Calculated properties

V_O defect in amorphous Ga-Zn oxide, Ga/Zn = 1/1 by HSE06 (relaxed in HSE06) + transition-state theory with r²SCAN prefactors (remark: a learned potential made the glass; not checked against measurements) => standard deviation over samples of the activation energy of the defect's diffusivity (charge +2, 100 to 400 °C) 0.25 eV